First-principles data

Task: estimate the r²SCAN result for the Mg_{Si}-P_{C} associate in 4H-carborundum in P6_3mc (4H host, defect with charge +2 and trigonal C3v symmetry) (remark: the ground state's spin is unsure).
Answer: ⟨d(Mg–C)⟩ over 3 C neighbors of the defect Mg 2.087 Å and net spin magnetic moment 3 Bohr magnetons